Computed values

| formula | space group | case | functional | formation energy of a neutral Te vacancy including the random phase approximation correction [eV] |
|---|---|---|---|---|
| rock-salt PbTe | #225 | neutral missing Te atom | r²SCAN+rVV10 with the RPA's correction | 2.49 |